First-principles data

Within HSE06 hybrid DFT, V_P near the interface of HfO2 with the In-terminated (001) face of InP (2.0 Å into the InP from interface 2, the lower cation-terminated (001) face of InP against HfO2, at a site bonded to 4 In) (remark: one site in one model; this method missed its lab check) is found to have an isotropic In-115 hyperfine coupling of the atom with the most spin (charge state -4) of 4577.3 MHz.
an As-vacancy defect close to the Al2O3-on-InAs(001) interface (InAs termination: In) (8.2 Å into the InAs from interface 2, the lower cation-terminated (001) face of InAs against Al2O3, at a site bonded to 4 In) was studied in HSE06 hybrid DFT (remark: one site in one model; a charge may be bound only by the small cell; this method missed its lab check), where its isotropic In-115 hyperfine coupling of the atom with the most spin (charge state -2) equals 2659.6 MHz.
Within HSE06 hybrid DFT, H interstitial near the interface between Al2O3 and In-terminated InP(001) (9.1 Å into the InP from interface 1, the upper cation-terminated (001) face of InP against Al2O3, bonded to 1 P at charge +1, bonded to 1 In at charge -1) (remark: one site in one model; this method missed its lab check) is found to have an isotropic In-115 hyperfine coupling of the atom with the most spin (charge state 0) of 3657.3 MHz.